First-principles data

1. alpha-Al2O3 [R-3c], vacancy of Al next to interstitial H, charge 0, spin 1, about C1 symmetry, nucleus: Al with 6 O at 1.83 to 1.96 Å, 1.87 Å from the atom with the most spin: DD-PBE0 on HSE06 geometries (remark: the ground state is unsure; the isotropic part lacks core polarization) ²⁷Al isotropic hyperfine coupling constant -12.7 MHz, ²⁷Al anisotropic hyperfine constant b (A∥ = a + 2b) 0.68 MHz
2. wurtzite AlN [P63mc], interstitial N, charge 0, spin 1/2, about Cs symmetry, nucleus: Al with 4 N at 1.87 to 1.90 Å, 4.44 Å from the atom with the most spin, mean of 2 alike: r2SCAN on HSE06 geometries (remark: the isotropic part lacks core polarization) ²⁷Al isotropic hyperfine coupling constant 4.83 MHz, ²⁷Al anisotropic hyperfine constant b (A∥ = a + 2b) 0.71 MHz